Computed values

wurtzite AlN, complex of C on the N site and Mg on the Al site, charge -1, spin 1/2, about C3v symmetry, nucleus: Al with 4 N at 1.90 to 1.93 Å, 2.82 Å from the atom with the most spin / PBEsol on HSE06 geometries (remark: the isotropic part lacks core polarization) / isotropic ²⁷Al hyperfine coupling a: 2.31 MHz / axial ²⁷Al hyperfine coupling b (A∥ = a + 2b): 0.60 MHz
corundum (Al2O3), complex of C on the O site and Si on the Al site, charge +1, spin 1, about C1 symmetry, nucleus: Al with 5 O at 1.83 to 2.03 Å and 1 C at 2.14 Å, 2.14 Å from the atom with the most spin / r2SCAN on HSE06 geometries (remark: the isotropic part lacks core polarization) / isotropic ²⁷Al hyperfine coupling a: 14.6 MHz / axial ²⁷Al hyperfine coupling b (A∥ = a + 2b): 3.82 MHz